Computed values

| Crystal | System | Method | Remark | Result |
|---|---|---|---|---|
| amorphous In-Ga-Zn oxide (In:Ga:Zn = 3:2:1) | In atom (bonded to 4 O and 1 H; to 6 O without the defect; 1.94 Å from the defect) at an O vacancy holding two H (charge +2; as one H on metal and a hydroxyl; the missing O was bonded to 2 In and 1 Ga; nearest metals In at 2.0 Å, In at 2.1 Å, Ga at 2.8 Å, Ga at 3.0 Å and Ga at 3.4 Å) | HSE06 on r2SCAN geometries | such values missed their lab check, which had only other elements; a learned potential made the glass | quadrupole coupling C_Q of ¹¹⁵In 367 MHz |
| amorphous InGaO_x (In/Ga = 2/1) | In atom (bonded to 5 O; to 4 O without the defect; 3.71 Å from the defect) at an O vacancy with one H 2.6 Å away (charge -1; as H on metal; the missing O was bonded to 2 In and 1 Ga; the metals nearest to the vacant site are In at 1.4 Å, In at 1.9 Å, Ga at 2.2 Å, In at 3.4 Å and In at 3.4 Å) | DFT (r2SCAN) | such values missed their lab check, which had only other elements; a learned potential made the glass; metals trap two of the electrons, and in HSE06 such forms are almost never as stable as charge +1 | quadrupole coupling C_Q of ¹¹⁵In 226 MHz; field-gradient asymmetry η 0.56 |
| amorphous InZnO_x (In/Zn = 1/2) | In atom (bonded to 6 O; 3.86 Å from the defect) at interstitial H (charge -1; as a hydroxyl; nearest metals Zn at 2.3 Å, In at 2.4 Å, Zn at 2.5 Å, Zn at 2.6 Å and In at 3.1 Å) | HSE06 on r2SCAN geometries | such values missed their lab check, which had only other elements; a learned potential made the glass; it may ionize in a larger cell; metals trap two of the electrons, and in HSE06 such forms are almost never as stable as charge +1; includes a lasting rearrangement of the glass | quadrupole coupling C_Q of ¹¹⁵In -175 MHz |
| non-crystalline In2O3 | In atom (bonded to 6 O at 2.13 to 2.27 Å), defect-free, melt-quenched sample 5 | DFT (r2SCAN) | such values missed their lab check, which had only other elements; a learned potential made the glass | quadrupole coupling C_Q of ¹¹⁵In 151 MHz; field-gradient asymmetry η 0.80 |
| amorphous InGaO_x (In/Ga = 3/1) | In atom (with a share of the trapped electrons; neighbours O at 2.12, 2.14, 2.17, 2.23 and 2.24 Å; nearest metal In at 2.95 Å; 2.17 Å from the defect) at an O vacancy with one H 2.6 Å away (charge -1; as H on metal; the missing O was bonded to 3 In; the metals nearest to the vacant site are In at 1.6 Å, In at 2.2 Å, In at 2.5 Å, In at 2.8 Å and Ga at 3.0 Å) | HSE06 on r2SCAN geometries | such values missed their lab check, which had only other elements; a learned potential made the glass; it may ionize in a larger cell; metals trap two of the electrons, and in HSE06 such forms are almost never as stable as charge +1 | quadrupole coupling C_Q of ¹¹⁵In -87 MHz; field-gradient asymmetry η 0.50 |
| amorphous In-Ga-Zn oxide (In:Ga:Zn = 4:1:1) | In atom (bonded to 6 O at 2.14 to 2.48 Å), defect-free, quenched sample 7 | DFT (r2SCAN) | such values missed their lab check, which had only other elements; a learned potential made the glass | quadrupole coupling C_Q of ¹¹⁵In 181 MHz; field-gradient asymmetry η 0.72 |
| amorphous In-Ga-Zn oxide (In:Ga:Zn = 2:3:1) | In atom (bonded to 4 O and 1 H; to 4 O without the defect; 2.40 Å from the defect) at an O vacancy holding one H (charge +1; as H on metal; the missing O was bonded to 3 In; nearest metals In at 2.0 Å, In at 2.1 Å, In at 2.4 Å, Ga at 3.1 Å and Zn at 3.3 Å) | LAK on r2SCAN geometries | such values missed their lab check, which had only other elements; a learned potential made the glass | quadrupole coupling C_Q of ¹¹⁵In 408 MHz |
| amorphous 3:1:1 indium-gallium-zinc oxide | In atom (bonded to 5 O; to 6 O without the defect; 3.93 Å from the defect) at an O vacancy holding one H (charge -1; as H on metal; the missing O was bonded to 3 In and 1 Ga; nearest metals Ga at 1.6 Å, In at 1.8 Å, In at 2.3 Å, In at 2.7 Å and In at 3.4 Å) | HSE06 on r2SCAN geometries | such values missed their lab check, which had only other elements; a learned potential made the glass; metals trap two of the electrons, and in HSE06 such forms are almost never as stable as charge +1 | quadrupole coupling C_Q of ¹¹⁵In 225 MHz |
| amorphous InZnO_x (In/Zn = 2/1) | In atom (bonded to 6 O; 3.37 Å from the defect) at interstitial H (charge -1; as H on metal; nearest metals In at 1.8 Å, In at 2.0 Å, Zn at 2.9 Å, Zn at 3.1 Å and In at 3.4 Å) | HSE06 on r2SCAN geometries | such values missed their lab check, which had only other elements; a learned potential made the glass; usually not the lowest form at this charge | quadrupole coupling C_Q of ¹¹⁵In 99 MHz |
| amorphous InZnO_x (In/Zn = 5/1) | In atom (bonded to 6 O; to 5 O without the defect; 2.68 Å from the defect) at interstitial H (charge -1; as a hydroxyl; nearest metals In at 2.4 Å, Zn at 2.5 Å, In at 2.7 Å, In at 2.9 Å and In at 2.9 Å) | DFT (r2SCAN) | such values missed their lab check, which had only other elements; a learned potential made the glass; it may ionize in a larger cell; metals trap two of the electrons, and in HSE06 such forms are almost never as stable as charge +1; the sign means little, as η is near 1 | quadrupole coupling C_Q of ¹¹⁵In 179 MHz; field-gradient asymmetry η 0.96 |
| amorphous InZnO_x (In/Zn = 1/1) | In atom (bonded to 6 O; 3.97 Å from the defect) at interstitial H (charge -1; as H on metal; nearest metals In at 1.8 Å, Zn at 2.6 Å, In at 3.1 Å, Zn at 3.1 Å and Zn at 3.1 Å) | LAK on r2SCAN geometries | such values missed their lab check, which had only other elements; a learned potential made the glass; usually not the lowest form at this charge; the sign means little, as η is near 1 | quadrupole coupling C_Q of ¹¹⁵In -70 MHz |
| amorphous InGaO_x (In/Ga = 1/2) | In atom (bonded to 6 O; to 5 O without the defect; 3.65 Å from the defect) at an O vacancy holding one H (charge -1; as H on metal; the missing O was bonded to 1 In and 2 Ga; nearest metals Ga at 1.8 Å, In at 2.1 Å, Ga at 2.4 Å, In at 3.0 Å and Ga at 3.6 Å) | DFT (r2SCAN) | such values missed their lab check, which had only other elements; a learned potential made the glass; it may ionize in a larger cell; metals trap two of the electrons, and in HSE06 such forms are almost never as stable as charge +1 | quadrupole coupling C_Q of ¹¹⁵In 306 MHz; field-gradient asymmetry η 0.33 |
| amorphous InZnO_x (In/Zn = 1/5) | In atom (bonded to 6 O at 2.12 to 2.44 Å), defect-free, melt-quenched sample 5 | DFT (r2SCAN) | such values missed their lab check, which had only other elements; a learned potential made the glass | quadrupole coupling C_Q of ¹¹⁵In -152 MHz; field-gradient asymmetry η 0.50 |
| amorphous 5:1:6 indium-gallium-zinc oxide | In atom (bonded to 5 O; 3.79 Å from the defect) at interstitial H (charge -1; as a hydroxyl; nearest metals Zn at 2.6 Å, In at 2.7 Å, Ga at 2.8 Å, Zn at 2.8 Å and In at 2.8 Å) | LAK on r2SCAN geometries | such values missed their lab check, which had only other elements; a learned potential made the glass; it may ionize in a larger cell; metals trap two of the electrons, and in HSE06 such forms are almost never as stable as charge +1 | quadrupole coupling C_Q of ¹¹⁵In -261 MHz |
| amorphous InGaO_x (In/Ga = 1/5) | In atom (neighbours O at 2.11, 2.14, 2.16, 2.24, 2.34 and 2.36 Å; nearest metal Ga at 3.14 Å; 3.28 Å from the defect) at interstitial H (charge +1; as a hydroxyl; nearest metals Ga at 2.3 Å, Ga at 2.5 Å, In at 2.8 Å, Ga at 2.8 Å and In at 3.3 Å) | HSE06 on r2SCAN geometries | such values missed their lab check, which had only other elements; a learned potential made the glass; includes a lasting rearrangement of the glass | quadrupole coupling C_Q of ¹¹⁵In 259 MHz; field-gradient asymmetry η 0.79 |
| amorphous 10:1:1 indium-gallium-zinc oxide | In atom (bonded to 5 O and 1 H; to 6 O without the defect; 2.17 Å from the defect) at an O vacancy holding two H (charge 0; as two H on metals; the missing O was bonded to 3 In and 1 Ga; nearest metals Ga at 1.8 Å, In at 2.3 Å, In at 2.4 Å, In at 2.5 Å and In at 3.6 Å) | HSE06 on r2SCAN geometries | such values missed their lab check, which had only other elements; a learned potential made the glass; includes a lasting rearrangement of the glass | quadrupole coupling C_Q of ¹¹⁵In -194 MHz |